compound; case; theory; remark; core-level Ru 3d5/2 binding-energy shift (relative to the substrate's own line) [eV]
clean (110) surface of RuAl; "surface Ru atom (bonded to H, 6 Al and 4 Ru; level with the adsorbate-free surface's top heavy atom; one of 2 alike) beside reacted HF (split into F (on Al and Ru) and H (on Ru)), adsorbed at a surface density of 1.00 × 10¹⁴ per cm²"; RPBE ΔSCF on r2SCAN+rVV10 geometries; "its lab check passed, but had no case like this; other products may be lower"; -0.05